{"formula": "BaZrAs2", "sg": "R-3m", "xc": "r²SCAN+rVV10", "electrons per atom (filled shells, Ba 5p)": 6.0, "band centre from the Fermi level (filled shells, Ba 5p) [eV]": -13.32, "electrons per atom (filled shells, Zr 4d)": 2.7, "electrons per atom (filled shells, As 4s)": 1.7, "band centre from the Fermi level (filled shells, As 4s) [eV]": -10.14, "electrons per atom (filled shells, As 4p)": 4.2}
{"formula": "TiCoCuIn", "sg": "F-43m", "xc": "r2SCAN", "electrons per atom (filled shells, Ti 3d)": 3.0, "band centre from the Fermi level (filled shells, Ti 3d) [eV]": -2.00, "electrons per atom (filled shells, Co 3d)": 7.8, "band centre from the Fermi level (filled shells, Co 3d) [eV]": -2.44, "electrons per atom (filled shells, Cu 3d)": 9.7, "band centre from the Fermi level (filled shells, Cu 3d) [eV]": -3.71}
{"formula": "EuNiIn4", "sg": "Cmcm", "xc": "r2SCAN", "electrons per atom (filled shells, In 5s)": 1.1, "band centre from the Fermi level (filled shells, In 5s) [eV]": -5.59, "electrons per atom (filled shells, In 5p)": 2.0, "band centre from the Fermi level (filled shells, In 5p) [eV]": -3.07}
{"formula": "Ru6Al5As", "sg": "Immm", "xc": "r2SCAN", "electrons per atom (filled shells, Ru 4d)": 7.6, "band centre from the Fermi level (filled shells, Ru 4d) [eV]": -2.26, "electrons per atom (filled shells, Al 3p)": 2.0, "band centre from the Fermi level (filled shells, Al 3p) [eV]": -3.90, "electrons per atom (filled shells, As 4s)": 1.4, "band centre from the Fermi level (filled shells, As 4s) [eV]": -12.83}
{"formula": "VFeCoNi", "sg": "Pmmm", "xc": "r2SCAN", "electrons per atom (filled shells, V 3d)": 3.9, "band centre from the Fermi level (filled shells, V 3d) [eV]": -2.65, "electrons per atom (filled shells, Fe 3d)": 6.7, "band centre from the Fermi level (filled shells, Fe 3d) [eV]": -3.05, "electrons per atom (filled shells, Co 3d)": 7.9, "band centre from the Fermi level (filled shells, Co 3d) [eV]": -2.44}
{"formula": "Pd4CuGa", "sg": "Cmmm", "xc": "r2SCAN", "electrons per atom (filled shells, Ga 4p)": 2.1, "band centre from the Fermi level (filled shells, Ga 4p) [eV]": -4.16}
{"formula": "BaZn", "sg": "R-3m", "xc": "r²SCAN+rVV10", "electrons per atom (filled shells, Ba 5p)": 6.0, "band centre from the Fermi level (filled shells, Ba 5p) [eV]": -14.47, "electrons per atom (filled shells, Zn 3d)": 10, "band centre from the Fermi level (filled shells, Zn 3d) [eV]": -7.42}
{"formula": "LaC2IO6", "sg": "C2/c", "xc": "r2SCAN", "electrons per atom (filled shells, La 5d)": 1.0, "band centre from the valence band top (filled shells, La 5d) [eV]": -4.37, "electrons per atom (filled shells, La 4f)": 0.2, "band centre from the valence band top (filled shells, La 4f) [eV]": -2.95, "electrons per atom (filled shells, C 2p)": 1.4, "band centre from the valence band top (filled shells, C 2p) [eV]": -6.30}
{"formula": "ErNi2Ge2", "sg": "I4/mmm", "xc": "r2SCAN", "electrons per atom (filled shells, Ge 4p)": 3.1, "band centre from the Fermi level (filled shells, Ge 4p) [eV]": -3.73}
{"formula": "BaIn2ThTe4", "sg": "P2/m", "xc": "r²SCAN+rVV10", "electrons per atom (filled shells, Th 5f)": 0.6, "band centre from the valence band top (filled shells, Th 5f) [eV]": -2.21, "electrons per atom (filled shells, Te 5s)": 1.7, "band centre from the valence band top (filled shells, Te 5s) [eV]": -11.28, "electrons per atom (filled shells, Te 5p)": 4.6, "band centre from the valence band top (filled shells, Te 5p) [eV]": -2.87}
{"formula": "DyGaO3", "sg": "Pnma", "xc": "r2SCAN", "electrons per atom (filled shells, O 2p)": 4.9, "band centre from the valence band top (filled shells, O 2p) [eV]": -1.71}
{"formula": "Bi2GeO5", "sg": "Cmc21", "xc": "r2SCAN", "electrons per atom (filled shells, Bi 6s)": 1.8, "band centre from the valence band top (filled shells, Bi 6s) [eV]": -7.92, "electrons per atom (filled shells, Bi 6p)": 1.3, "band centre from the valence band top (filled shells, Bi 6p) [eV]": -3.41, "electrons per atom (filled shells, Ge 4s)": 0.5, "band centre from the valence band top (filled shells, Ge 4s) [eV]": -7.58}
{"formula": "Ca2Ta2O7", "sg": "Fd-3m", "xc": "r2SCAN", "electrons per atom (filled shells, Ta 5d)": 2.3, "band centre from the valence band top (filled shells, Ta 5d) [eV]": -5.18, "electrons per atom (filled shells, O 2p)": 5.0, "band centre from the valence band top (filled shells, O 2p) [eV]": -3.32}
{"formula": "TiCoZn", "sg": "Cmcm", "xc": "r2SCAN", "electrons per atom (filled shells, Ti 3d)": 3.0, "band centre from the Fermi level (filled shells, Ti 3d) [eV]": -1.77, "electrons per atom (filled shells, Co 3d)": 8.0, "band centre from the Fermi level (filled shells, Co 3d) [eV]": -1.82, "electrons per atom (filled shells, Zn 3d)": 9.9, "band centre from the Fermi level (filled shells, Zn 3d) [eV]": -7.46}
{"formula": "TiFeSb", "sg": "Pnma", "xc": "r2SCAN", "electrons per atom (filled shells, Sb 5p)": 3.9, "band centre from the Fermi level (filled shells, Sb 5p) [eV]": -4.32}
{"formula": "LaYSc", "sg": "P4/nmm", "xc": "r2SCAN", "electrons per atom (filled shells, La 5d)": 2.3, "band centre from the Fermi level (filled shells, La 5d) [eV]": -0.90, "electrons per atom (filled shells, La 4f)": 0.1, "band centre from the Fermi level (filled shells, La 4f) [eV]": -0.57, "electrons per atom (filled shells, Y 4d)": 2.0, "band centre from the Fermi level (filled shells, Y 4d) [eV]": -0.89}
{"formula": "RbTl4Br2Cl3", "sg": "Immm", "xc": "r²SCAN+rVV10", "electrons per atom (filled shells, Rb 4p)": 6.0, "band centre from the valence band top (filled shells, Rb 4p) [eV]": -9.76, "electrons per atom (filled shells, Tl 6s)": 1.9, "band centre from the valence band top (filled shells, Tl 6s) [eV]": -3.67, "electrons per atom (filled shells, Tl 6p)": 0.8, "electrons per atom (filled shells, Br 4p)": 5.4}
{"formula": "HgGa2Te3Se", "sg": "P1", "xc": "r²SCAN+rVV10", "electrons per atom (filled shells, Hg 5d)": 10, "band centre from the valence band top (filled shells, Hg 5d) [eV]": -6.80, "electrons per atom (filled shells, Ga 4s)": 1.1, "band centre from the valence band top (filled shells, Ga 4s) [eV]": -6.99, "electrons per atom (filled shells, Ga 4p)": 1.9, "electrons per atom (filled shells, Te 5s)": 1.7}
{"formula": "Zr5Ru6In", "sg": "Immm", "xc": "r2SCAN", "electrons per atom (filled shells, In 5p)": 2.2, "band centre from the Fermi level (filled shells, In 5p) [eV]": -3.27}
{"formula": "BaCuS2", "sg": "P4/nmm", "xc": "r2SCAN", "electrons per atom (filled shells, Ba 5p)": 6.0, "band centre from the Fermi level (filled shells, Ba 5p) [eV]": -12.29, "electrons per atom (filled shells, Cu 3d)": 9.6, "band centre from the Fermi level (filled shells, Cu 3d) [eV]": -2.61, "electrons per atom (filled shells, S 3p)": 5.1, "band centre from the Fermi level (filled shells, S 3p) [eV]": -2.47}
{"formula": "C12H15N3O", "sg": "P-1", "xc": "r²SCAN+rVV10", "electrons per atom (filled shells, N 2p)": 3.6, "band centre from the valence band top (filled shells, N 2p) [eV]": -5.22}
{"formula": "B11 ZrAg", "sg": "P4/nmm", "xc": "r2SCAN", "electrons per atom (filled shells, Zr 4d)": 3.1, "band centre from the Fermi level (filled shells, Zr 4d) [eV]": -1.61, "electrons per atom (filled shells, Ag 4d)": 9.7, "band centre from the Fermi level (filled shells, Ag 4d) [eV]": -5.39}
{"formula": "CaFeNiGe2", "sg": "I-4m2", "xc": "r2SCAN", "electrons per atom (filled shells, Fe 3d)": 6.7, "band centre from the Fermi level (filled shells, Fe 3d) [eV]": -2.81, "electrons per atom (filled shells, Ni 3d)": 8.9, "band centre from the Fermi level (filled shells, Ni 3d) [eV]": -1.92, "electrons per atom (filled shells, Ge 4s)": 1.5, "band centre from the Fermi level (filled shells, Ge 4s) [eV]": -9.12}
{"formula": "SrMg2Cu2Ge2", "sg": "R-3m", "xc": "r2SCAN", "electrons per atom (filled shells, Cu 3d)": 9.8, "band centre from the Fermi level (filled shells, Cu 3d) [eV]": -3.36, "electrons per atom (filled shells, Ge 4s)": 1.6, "band centre from the Fermi level (filled shells, Ge 4s) [eV]": -8.94, "electrons per atom (filled shells, Ge 4p)": 4.2, "band centre from the Fermi level (filled shells, Ge 4p) [eV]": -2.84}
{"formula": "BaCu4As3", "sg": "P4/mmm", "xc": "r2SCAN", "electrons per atom (filled shells, Ba 5p)": 6.0, "band centre from the Fermi level (filled shells, Ba 5p) [eV]": -13.62, "electrons per atom (filled shells, Cu 3d)": 9.7, "band centre from the Fermi level (filled shells, Cu 3d) [eV]": -3.08, "electrons per atom (filled shells, As 4s)": 1.7, "band centre from the Fermi level (filled shells, As 4s) [eV]": -11.19}
{"formula": "Fr2ZnFe(CN)6", "sg": "Fm-3m", "xc": "r2SCAN", "electrons per atom (filled shells, N 2p)": 3.8, "band centre from the valence band top (filled shells, N 2p) [eV]": -3.74}
{"formula": "Y5Co2Sb", "sg": "Fmmm", "xc": "r2SCAN", "electrons per atom (filled shells, Sb 5p)": 3.9, "band centre from the Fermi level (filled shells, Sb 5p) [eV]": -3.21}
{"formula": "CaPd2P2", "sg": "I4/mmm", "xc": "r2SCAN", "electrons per atom (filled shells, Pd 4d)": 9.3, "band centre from the Fermi level (filled shells, Pd 4d) [eV]": -3.66, "electrons per atom (filled shells, P 3p)": 3.9, "band centre from the Fermi level (filled shells, P 3p) [eV]": -4.63}
{"formula": "Th(SO4)(TeO3)", "sg": "P21/c", "xc": "r2SCAN", "electrons per atom (filled shells, Te 5p)": 1.9, "band centre from the valence band top (filled shells, Te 5p) [eV]": -3.55, "electrons per atom (filled shells, S 3p)": 1.2, "band centre from the valence band top (filled shells, S 3p) [eV]": -6.15, "electrons per atom (filled shells, O 2p)": 4.8, "band centre from the valence band top (filled shells, O 2p) [eV]": -2.39}
{"formula": "Mg5In2Si2", "sg": "Cmce", "xc": "r2SCAN", "electrons per atom (filled shells, In 5s)": 1.5, "band centre from the Fermi level (filled shells, In 5s) [eV]": -5.28, "electrons per atom (filled shells, In 5p)": 2.8, "band centre from the Fermi level (filled shells, In 5p) [eV]": -2.39, "electrons per atom (filled shells, Si 3p)": 4.0, "band centre from the Fermi level (filled shells, Si 3p) [eV]": -3.08}
{"formula": "Lu(BH4)3", "sg": "Fm-3c", "xc": "r2SCAN", "electrons per atom (filled shells, Lu 5d)": 1.6, "band centre from the valence band top (filled shells, Lu 5d) [eV]": -2.59, "electrons per atom (filled shells, Lu 4f)": 14, "band centre from the valence band top (filled shells, Lu 4f) [eV]": -2.46, "electrons per atom (filled shells, B 2p)": 2.7, "band centre from the valence band top (filled shells, B 2p) [eV]": -1.57}
{"formula": "Fr3IF2", "sg": "Immm", "xc": "r²SCAN+rVV10", "electrons per atom (filled shells, I 5p)": 5.7, "band centre from the valence band top (filled shells, I 5p) [eV]": -0.27, "electrons per atom (filled shells, F 2p)": 5.8, "band centre from the valence band top (filled shells, F 2p) [eV]": -1.19}